First-principles data

Calculations on MoO adsorbed on Si-terminated t-MoSi2(112) with rev-vdW-DF2 yield a minimum adsorbate–surface Mo–Si distance of 2.50 Å, a shortest Mo_ads–Mo_surf distance of 3.09 Å, a minimum adsorbate–surface O–Si distance of 1.69 Å and a Mo–O bond length in the adsorbate of 1.97 Å.